First-principles data

With AM05+U, we obtain for tetragonal LiCdBN2 (space group No. 119) a lowest zone-center optical phonon frequency (negative if imaginary) of 154.5 cm-1, an ε_∞ (isotropic average) of 3.756, a n_avg (long-wavelength limit, mean over directions) of 1.938 and a n_e − n_o of 0.225.
Calculations on monoclinic La2Mn2Al2C (space group No. 12) with MACE-MPA-0 (machine-learned potential) yield a lowest zone-center optical phonon frequency (negative if imaginary) of 85.67 cm-1.
With PET-MAD-S 1.6 (machine-learned potential), we obtain for tetragonal Mg3Hg2S5 (space group No. 119) a lowest zone-center optical phonon frequency (negative if imaginary) of 24.84 cm-1.
With DFT-PBEsol, we obtain for hexagonal MoCr2AlC2 (space group No. 194) a lowest zone-center optical phonon frequency (negative if imaginary) of 56.57 cm-1.
With BEEF-vdW, we obtain for CaZrTeO6 (space group P312) a lowest zone-center optical phonon frequency (negative if imaginary) of 83.79 cm-1.
With DFT-PBEsol, we obtain for triclinic Li2Ba7Sn2P12O40 (space group No. 2) a lowest zone-center optical phonon frequency (negative if imaginary) of 34.79 cm-1, an ε_∞ (isotropic average) of 3.002 and a n_avg (long-wavelength limit, mean over directions) of 1.733.
With MACE-MPA-0 (machine-learned potential), we obtain for monoclinic W2Nb2C3 (space group No. 12) a lowest zone-center optical phonon frequency (negative if imaginary) of 83.70 cm-1.
Calculations on triclinic C7H10Se5 (space group No. 1) with rVV10 yield a lowest zone-center optical phonon frequency (negative if imaginary) of 28.90 cm-1.
Calculations on TaNb3Ru2Si4 (space group Cm) with PET-OMat-S (machine-learned potential) yield a lowest zone-center optical phonon frequency (negative if imaginary) of 78.60 cm-1.
Calculations on hexagonal LaGa2 (space group No. 191) (+2% uniaxial deformation along [1-100], cell otherwise fixed) with DFT-PBEsol yield a lowest zone-center optical phonon frequency (negative if imaginary) of 52.51 cm-1.
Calculations on tetragonal VNiGe (space group No. 129) with MACE-MPA-0 (machine-learned potential) yield a lowest zone-center optical phonon frequency (negative if imaginary) of 72.57 cm-1.
With PET-OMat-S (machine-learned potential), we obtain for cubic TaCo4Cu (space group No. 216) a lowest zone-center optical phonon frequency (negative if imaginary) of 100.6 cm-1.
With PET-MAD-S 1.6 (machine-learned potential), we obtain for Sc3S4 (space group Cmmm) a lowest zone-center optical phonon frequency (negative if imaginary) of 134.7 cm-1.
With SevenNet-0 (machine-learned potential), we obtain for monoclinic Mn2NbS4 (space group No. 12) a lowest zone-center optical phonon frequency (negative if imaginary) of 92.84 cm-1.
Calculations on monoclinic Li2MgY3S6 (space group No. 12) with PET-OMat-S (machine-learned potential) yield a lowest zone-center optical phonon frequency (negative if imaginary) of 103.4 cm-1.
With PET-OMat-S (machine-learned potential), we obtain for Zr4CoRh5Sn4 (space group Pm) a lowest zone-center optical phonon frequency (negative if imaginary) of 86.49 cm-1.